periclase (magnesium monoxide), F substitutional on O neighboring a Ti substitutional on Mg, in its lowest form at each charge / DFT-HSE06 (remark: the pair may not be bound; the supercell may bias an open shell's anisotropy; not checked against measurements) / (+2/+1) charge transition level above the VBM at -1.5% hydrostatic volume change: 4.251 eV / (+2/+1) charge transition level above the VBM at +1.5% hydrostatic volume change: 4.267 eV / (+2/+1) transition level above the valence band maximum under -2% biaxial (001) in-plane strain, for the lowest-energy orientation: 4.232 eV / (+2/+1) transition level above the valence band maximum under +2% biaxial (001) in-plane strain, for the lowest-energy orientation: 4.292 eV / (+2/+1) charge transition level above the VBM at -1% strain under uniaxial stress along [110], most favorable defect orientation: 4.228 eV / (+2/+1) charge transition level above the VBM at +1% strain under uniaxial stress along [110], most favorable defect orientation: 4.225 eV
C<sub>2</sub>H<sub>5</sub> coadsorbed with acac on Ru(0001) (acac preadsorbed at 2.5 nm⁻²), 1.59 nm² cell, acac: acetylacetonate / optB88-vdW//rev-vdW-DF2 (remark: the same calculation in rev-vdW-DF2 missed its lab check on clean surfaces; the clean surface's cell may differ in width) / weakening of adsorption relative to the clean surface (positive if weaker): 0.21 eV
adsorbate-free Al(111), band of the Al-N stretch of N bonded to Al and two C (mixed with the symmetric N-C stretch of CH3 bonded to N; one mode per cell) at the reacting site after the step SiMe3(NMe2) → SiMe3* + NMe2*, 1.1 nm² cell / DFT-PBEsol (remark: not checked against measurements; the product may have lower forms) / out-of-plane IR intensity per cell: 1.3 km/mol
Si(100)-(2×1), with one F on each dimer atom, etch step (*Si)SiF3 + Cl(g) → *Si• + SiClF3(g) (Cl• breaking the last Si-Si back bond; once the site has reacted with 2 F2), 1.18 nm² cell / rev-vdW-DF2//r²SCAN+rVV10 (remark: not checked against measurements; its electronic state is in doubt; without the halogen atom's spin-orbit coupling) / reaction energy before product desorption, relative to the separated reactants: -2.79 eV
m-ZrO<sub>2</sub>(-111) surface, modified from bare by replacing O with 2 F (0.8 nm⁻²), recoil ejection of F from the surface, kick along the outward normal to the F atom, which has 2 F-Zr bonds to the surface and lies 0.18 Å below the highest atom, 1.33 nm² cell at 0 K / r²SCAN molecular dynamics (remark: not checked against measurements; the fragment may still share charge with the slab where its flight was stopped) / recoil energy threshold: 8.15 eV / threshold recoil energy divided by the unrelaxed removal energy: 1.13
gaseous SbH2(OEt), name: ethoxodihydridoantimony / binary-encounter-Bethe (BEB) theory on G0W0 levels//ωB97X-D3(BJ) (remark: not checked against measurements) / total ionisation cross section σ<sub>ion</sub> for 70 eV electrons: 13.1 Å² / total ionisation cross section σ<sub>ion</sub> for 100 eV electrons: 12.6 Å² / total ionisation cross section σ<sub>ion</sub> for 200 eV electrons: 9.77 Å² / total ionisation cross section σ<sub>ion</sub> for 500 eV electrons: 5.65 Å² / total ionisation cross section σ<sub>ion</sub> for 1000 eV electrons: 3.41 Å²
the reactant complex of the gas-phase ligand exchange Ti(CH3)Cl3 + SiH3N(CH3)2 → Ti(N(CH3)2)(CH3)Cl2 + SiH3Cl, singlet / PBE0-D3(BJ)//ωB97X-D3(BJ) (remark: not checked against measurements) / H(298 K) − ΣH(free reactants, 298 K): -39.0 kJ mol⁻¹
reaction Ir(EtCp)(cod)* → Ir(EtCp)* + cod* on Ir(211) precovered with 1.1 (EtCp) per nm², 1.82 nm² cell, cod: 1,5-cyclooctadiene / r²SCAN+rVV10//rev-vdW-DF2 (remark: the same calculation in rev-vdW-DF2 missed its lab check on clean surfaces' barriers; the layer rearranges into a higher form than its reference, and a lower one may exist; close to its periodic image, so may depend on the cell's size; the search may have missed a lower arrangement of the layer; only an estimate, as no saddle converged) / transition-state energy relative to the gas-phase reactant: -3.37 eV
MoN (molybdenum mononitride) (Pnma, No. 62), interstitial Sn diffusion, axes b < c < a / DFT-r2SCAN / QTAIM (Bader) net atomic charge of Sn at the saddle point: 0.73 e / magnetic moment of Sn at the transition state: 0 μB / transition-state relaxation volume: 31.8 Å³ / d<sub>min</sub>(Sn-N) at the TS: 1.96 angstrom / d<sub>min</sub>(Sn-Mo) at the TS: 2.38 angstrom
amorphous phase of In-Ga-Zn-O with 1:1:4 cation stoichiometry, O atom (bonded to 1 Ga and 3 Zn; 3.98 Å from the defect) at interstitial H (charge +1; as a hydroxyl; nearest metals Zn at 2.4 Å, Ga at 2.4 Å, Zn at 2.6 Å, In at 2.7 Å and Ga at 3.3 Å) / DFT-r2SCAN (remark: not checked against measurements; a learned potential made the glass; includes a lasting rearrangement of the glass; without the cell's charged background, about 0.2 eV higher per unit of positive charge; with the core hole its sign may differ) / initial-state O 1s core-level binding energy shift relative to the O average in the defect-free film: 0.62 eV / initial-state ΔBE(O 1s) vs. the same atom without the defect: 0.30 eV
AlP (F-43m) at 6.25% Sn occupancy of the Al site (1.5×10²¹ Sn atoms per cm³), periodic array of neutral dopants, at the undoped r2SCAN lattice, no spin-orbit coupling / TASK on r²SCAN geometries (remark: not checked against measurements) / n/N<sub>D</sub>: 1
Ge on Ga's site with added H near the interface of Al2O3 on GaN(0001), 3.5 Å into the GaN from interface 1, the Ga face, (0001), of GaN against Al2O3 / HISS (remark: one site in one model; the passivant doesn't stay bonded at the defect; its depth differs with its charge; the same calculation in HSE06 missed its lab check) / thermodynamic charge transition level ε(+2/0) referenced to the GaN valence band maximum: 3.47 eV
amorphous InGaZnO4 of low density (5.24 g/cm³), O atom (bonded to 1 In, 1 Ga and 1 Zn; 3.82 Å from the defect) at an O vacancy (charge +2; the missing O was bonded to 1 In and 2 Ga; nearest metals Ga at 2.0 Å, In at 2.6 Å, Zn at 2.8 Å, Ga at 2.8 Å and Ga at 3.2 Å) / LAK on r²SCAN geometries (remark: such values missed their lab check; a learned potential made the glass; includes a lasting rearrangement of the glass) / ¹⁷O NMR quadrupolar coupling parameter C_Q: 4.64 MHz
a-InZnO (In:Zn = 2:1), In atom (bonded to 6 O; 3.76 Å from the defect) at an O vacancy (charge 0; the missing O was bonded to 3 In; nearest metals In at 1.7 Å, In at 2.3 Å, In at 2.5 Å, In at 3.0 Å and In at 3.2 Å) / DFT-r2SCAN (remark: such values missed their lab check, which had only other elements; a learned potential made the glass; the structure isn't a minimum in HSE06) / QCC C_Q for In-115: 140 MHz / EFG asymmetry parameter η: 0.27
gas-phase protolysis MoHCp(CO)3 + N2H4 → MoH(NH2NH)(CO)3 + CpH / ωB97X-D3(BJ) / entropy of activation at 298 K with respect to the free reactants (singlet channel, 1 bar standard state): -176.5 J/(mol K) / zero-point vibrational energy contribution to the enthalpy of activation from separated reactants along the singlet path: -9.4 kJ mol⁻¹
migration of atomic hydrogen out toward the stepped (211) face of rhodium, the most weakly bound atom of an adsorbed layer of 15.5 H atoms/nm² (11 per cell), with the others left on the surface, from its most stable site up to 2.15 Å deep to that on the surface, no tunneling / RPBE + harmonic transition-state theory on rescaled rev-vdW-DF2 geometries and vibrations (remark: not checked against measurements) / log10 k (k in s⁻¹) at 200 °C: 10.7 / log10 k (k in s⁻¹) at 300 °C: 11.0 / log10 k (k in s⁻¹) at 400 °C: 11.3
dissociation of adsorbed MoCl<sub>5</sub> into adsorbed MoCl<sub>4</sub> and Cl on B-precovered Mo(321) (16.2 B atoms per nm²), 1.11 nm² cell / optB88-vdW//rev-vdW-DF2 (remark: the same calculation in rev-vdW-DF2 missed its lab check on clean surfaces' barriers; it may split as it lands; the search may have missed a lower arrangement of the layer) / E<sub>TS</sub> − E<sub>IS</sub>, with the adsorbed reactant as initial state: 0.18 eV
MoO<sub>2</sub>Br<sub>2</sub>(a) → MoOBr<sub>2</sub>(a) + O(a) on Si-terminated t-MoSi<sub>2</sub>(112) predosed to a coverage of 5.6 I atoms/nm², 1.24 nm² cell / harmonic transition-state theory on optB88-vdW//rev-vdW-DF2 (remark: the same calculation in rev-vdW-DF2 missed its lab check on clean surfaces' barriers; the barrier may be too high, as the path starts above the reactants' lowest state; the surface itself rearranges; the layer rearranges into a higher form than its reference, and a lower one may exist; the search may have missed a lower arrangement of the layer; may be too fast, as any rise to the separated fragments isn't counted) / log10 of the reactive sticking probability at 300 °C, assuming no blocking by the layer: 0.0
second activated complex in the rupture of the Si–N bond of Si(OH)<sub>3</sub>–NH<sub>2</sub> (a cluster mimicking silicon nitride) by OH⁻ in aqueous medium, 6 further explicit waters, etchant at 1 mol/L, associative path; at this point: Si-N breaks / B3LYP-D4/C-PCM / distance between the central Si and the leaving N: 2.498 angstrom / modulus of the imaginary frequency ω<sub>i</sub>: 127 1/cm
(101) surface of α-cristobalite SiO<sub>2</sub> with 4.9 Q³ silanols/nm², band of the antisymmetric deformation of CH3 bonded to In (4 modes per cell) at the reacting site after the step O-SiMe3* + InMe3 → O-InMe2* + SiMe4 (earlier: SiMe3(NMe2) binds at O-H and loses NMe2 as HNMe2), 1.6 nm² cell / rev-vdW-DF2 (remark: such values missed their lab check in r2SCAN+rVV10; the product may have lower forms) / harmonic freq. (intensity-weighted avg.): 1404 1/cm
initially bare rutile GeO2(110), after replacing 1.9 O per nm² by 2 F each, 1.07 nm² cell / rev-vdW-DF2//r²SCAN+rVV10 (remark: sensitive to the slab's thickness) / change in vacuum level on surface modification, aligned to the potential in the slab interior: 0.50 eV
InGaZnO4 (R3m) with Pb on 11.1% of the In sites (1.4×10²¹ cm⁻³), crystal with Ga and Zn in separate layers, periodic array of neutral dopants, at the undoped r2SCAN lattice, no spin-orbit coupling / TASK on r²SCAN geometries (remark: not checked against measurements; one dopant per cell can't show mixed charge states) / number of free carriers per dopant atom in the host bands: 0.00
rutile TiO2 with 1 Bi for Ti and 1 Ta for Ti in 16 formula units, lowest arrangement found, stress-free, space group C2, the ideal rutile cell's axes a ≤ b / DFT (LDA) (remark: the same calculation in PBEsol on the r2SCAN+rVV10 structure missed its lab check; the rutile cell can't hold a distortion that may lower it) / a-axis high-frequency permittivity ε<sub>∞</sub>: 7.56 / b-axis optical permittivity: 7.56 / ε<sub>∞</sub> (E ∥ c): 8.78
gas-phase oxidative addition Rh(EtCp)(CO) + CH3CH2I → Rh(C2H5)(EtCp)I(CO) / ωB97X-D3(BJ) / Hirshfeld partial charge on Rh in the reaction product: 0.34 e